Within EAM (force field), TiMo (space group Cmmm) (remark: doubtful: it relaxed to a cell whose proportions differ from the given one's by over 8%) is found to have a modulus of rigidity (Hill average) of 74.22 GPa and a Hill Young's modulus EH of 193.9 GPa.
CdSn5S6 (space group Pm) was studied in r2SCAN meta-GGA, where its effective mass of electrons equals 0.37 m0.